According to DFT-LDA, the (11-20) facet of hexagonal lanthanum oxysulphide (film thickness 8.0 Å) has an ionization energy of 4.3 eV.
At the MACE-MPA-0 (machine-learned potential) level, the (100) facet of Sr2TaO4 (I4/mmm, tetragonal) (film thickness 8.0 Å) shows a surface energy of 0.6 J/m2.
According to vdW-DF-C09, the (001) surface of TiV3 (Cmcm) (8.4 Å film) has a work function of 4.1 eV.
At the AM05 level, the neutral point defect Vac_O (site 2 of 4) in ordered Hf0.5Ti0.5GeO4 (Imm2, orthorhombic) (24-atom supercell, elemental reference states) (remark: doubtful: it includes the strain energy of another functional's geometry) shows a formation energy of 3.9 eV.
At the DFT (PBEsol) level, the neutral point defect Vac_Mg (8-fold site) in Mg3ZrPd4 (P4/mmm, tetragonal) (32-atom supercell, elemental reference states) shows a formation energy of 2.4 eV.
At the r²SCAN+SOC level, the point defect Sn_Al in MgY2Al (P4/mmm, tetragonal) (1 out of 8) (remark: doubtful: it includes the strain energy of another functional's geometry) shows a substitution energy of -0.8 eV.
At the B3LYP level, the point defect Re_Te in alpha-tellurium(IV) oxide (P41212, tetragonal) (1 out of 8) shows a calculated widest gap near the Fermi level of 2.711 eV, a calculated gap between filled and empty levels of 2.711 eV and a net spin moment of the cell of 3 μB. In experiments on undoped TeO2 (α, P41212), the optical gap is 3.75 eV.
According to HISS, Zr2N2O (I4/mmm, tetragonal) has a calculated widest gap near the Fermi level of 3.333 eV and a calculated gap between filled and empty levels of 3.333 eV.